Simulation summary

orthorhombic La4As3Se (space group Cmmm, orthorhombic), element: Se | r²SCAN, harmonic | one-dimensional root-mean-square displacement of selenium at 298 K from r2SCAN: 0.087 angstrom